At the r²SCAN level, Ge on Ga's site next to Mg on Ga's site in wurtzite GaN (space group P63mc) (charge 0, C1 symmetry, local vibrational mode: the highest of 4, mostly of atoms other than the defect's Mg) (remark: may lie within the host's longitudinal optical band) shows a modal KE fraction (N neighbour, 2.07 Å from defect Mg) of 0.62, a modal KE fraction (N neighbour, 2.02 Å from defect Mg) of 0.04 and a kinetic energy fraction of the mode localized on a Ge atom near the defect of 0.03.
At the r²SCAN with HSE06 band edges level, Mg on the Sn site in SnZn2O4 (space group P4122) (remark: the host's gap may be too narrow; the carriers probably lie mostly on the host's atoms) shows a (0/−1) level relative to the valence band maximum of 1.21 eV, a (0/−1) level's depth below the conduction band minimum of 2.06 eV, a (−1/−2) level relative to the valence band maximum of 1.75 eV and a (−1/−2) level's depth below the conduction band minimum of 1.52 eV.
At the PBE0-D4//rev-vdW-DF2 level, solid Ta(C5H7N2)5 (C5H7N2 has SMILES Cc1cc(C)[n-]n1) (P21/c phase, molecular solid, 4 formula units in each primitive cell) (remark: the same calculation in rev-vdW-DF2 missed its lab check on differences between like compounds) shows an electronic energy change on sublimation (no vibrational terms) of 147.9 kJ/mol, a sublimation enthalpy at 298 K, estimated as the static lattice energy magnitude minus 2RT of 143.0 kJ/mol and a D4 dispersion contribution to the static sublimation energy of 166.6 kJ/mol.
According to DD-RSH-CAM, Si on the O site in alpha-NbO2 (16f Wyckoff site, 3 Nb neighbours, mean distance 2.04 Å) (remark: this charge state isn't settled) has a d_min(Si–O), q = +6 of 1.66 Å, an off-center displacement of Si (charge state +6) of 1.74 Å, a d_min(Si–O), q = +4 of 1.66 Å, an off-center displacement of Si (charge state +4) of 1.67 Å, a d_min(Si–O), q = +1 of 1.71 Å and an off-center displacement of Si (charge state +1) of 1.53 Å.
According to r²SCAN, La on the Al site in AlSc (space group Pm-3m) has a net Bader charge of lanthanum of -0.20 e, a local magnetic moment on La of 0 μB, a relaxation volume ΔV_rel of 24.2 Å^3, a shortest La-Sc interatomic distance of 2.75 Å and a shortest La-Al interatomic distance of 3.20 Å.
At the RPBE level, Cu occupying Sc sites at the coincidence-lattice interface of Al3Sc(111) against Ta-terminated TaN(0001) (WC structure) (areal solute density 1/0.87 nm⁻², commensurate 1:4 surface cells, θ = 0°, ε(TaN) = -1.6%, -1.6%) (remark: the same calculation in r2SCAN missed its lab check; an idealized interface, with no sites tried inside the TaN; the conductor would break within itself first) shows an effect of solute on work of separation, per solute atom, Rice-Wang (positive = cohesion-enhancing, negative = embrittling), Al3Sc-side fracture surface carrying the solute of 0.12 eV.
At the HSE06 on r²SCAN geometries level, a recoiling Sb atom in GaSb (space group F-43m) (bonded to 4 Ga, 144-atom cell at 0 K, kicked about 3° off [110], 33° from pointing at a bonded neighbour, on a line that passes 0.2 Å from the Sb atom 4.3 Å ahead, one trajectory after a recoil of 15.7 eV) (remark: not checked against measurements) shows a stored energy E_stored of the displacement damage after structural relaxation of 4.35 eV.
According to PBEsol ΔSCF on r²SCAN+rVV10 geometries, an O atom (in C3H9O4Si; bonded to C and Si; accepting an H bond from O) of the adsorbed product of the step O-SiMe2(OMe)* + O3 → O-SiMe(OMe)(OOOMe)* (earlier: SiMe2(OMe)2 binds at O-H and loses OMe as MeOH) on α-cristobalite SiO2(101) slab with single (Q3) silanols at a coverage of 4.9 nm⁻² (adsorbate coverage of 0.61 per nm²) (remark: its lab check passed, but had no case like this; the product may have lower forms) has an O 1s binding energy (referenced to the vacuum level of the adsorbate-free surface, calibrated to one measured line) of 538.61 eV and an O 1s binding energy shift relative to the substrate peak of 0.66 eV.
According to r²SCAN+rVV10 on rescaled PBEsol geometries, adsorbed Si* on the (110) facet of Mo (space group Im-3m) ((5 4 -1) vicinal without reconstruction, 11.5 Å wide terraces separated by steps running along [1-11], Si–Si spacing 8.1 Å parallel to the steps) (remark: this method missed its lab check) has a step binding energy (most stable step site vs. most stable terrace site, positive if the step is favored) of 0.79 eV, a shift in step-edge energy per unit length for terrace-to-step transfer of silicon of -97 meV/Å, a base-10 logarithm of the occupation of the most favourable step site relative to the most favourable terrace site (dilute Boltzmann approximation, 25 °C) of 13.4, a base-10 logarithm of the occupation of the most favourable step site relative to the most favourable terrace site (dilute Boltzmann approximation, 200 °C) of 8.4 and a base-10 logarithm of the occupation of the most favourable step site relative to the most favourable terrace site (dilute Boltzmann approximation, 400 °C) of 5.9.
At the HISS level, a substitutional Mn atom in diamond (C) (spin magnetic moments of 2 and 1 μB in charge states +1 and 0, respectively) (remark: this method missed its lab check) shows a (+1/0) level relative to the valence band maximum of 1.62 eV and a (+1/0) level's depth below the conduction band minimum of 4.39 eV.
According to r²SCAN with HSE06 band edges, Pd on the Ti site in ordered PbZr0.5Ti0.5O3 (space group R3m) (remark: a charge may not be stable; such peaks were too low in GaN) has a peak emission energy Eem for hole capture at charge -1 (if radiative) of 0.97 eV.
At the r²SCAN+rVV10 level, the band of the bend of OH bonded to two Hf (the 2nd highest in wavenumber of 3 such; one mode per cell) at the reacting site before the step O-H* + O-HfCl3* → (O)2HfCl2* + HCl (earlier: HfCl4 binds at O-H and loses Cl as HCl) on hydroxylated m-HfO2(-111) with 2.3 terminal and 2.3 bridging OH groups per nm² (computational cell 1.3 nm² in area) (remark: not checked against measurements) shows an IR intensity per cell from the dynamic dipole normal to the surface of 18 km/mol.